{"compound": "Al₂Cu", "space_group": "P-3m1", "system": "in the unit cell of NiAl₂", "method": "PBEsol", "density of states within about 0.2 eV of the Fermi level [states/eV per atom]": 0.223}